formula; symmetry; case; theory; result
CoPtMo2; #25; -; optPBE-vdW; "density of states N(E) averaged over approximately E_F ± 0.2 eV 0.698 states/eV per atom; avg. Fermi velocity v_F 4.103 10⁵ m/s"
Zr3C2As; P63/mmc; -; DFT (r2SCAN); density of states N(E) averaged over approximately E_F ± 0.4 eV 0.305 states/eV per atom
Na2Rb3I5; #71; -; DFT (LDA); direction-averaged hole mass m_h (harmonic mean) 0.853 m₀
Ga4Cu2Fe; #139; (100)-plane biaxial strain: -3%; SG4; calculated band-gap energy 0.00 eV